Computed values

## Ba3Ge5 (Cmcm), (110) surface, ending in Ge over Ge and 2 Ba
r2SCAN results
half the trace of the surface stress tensor (tensile positive): 0.0 N/m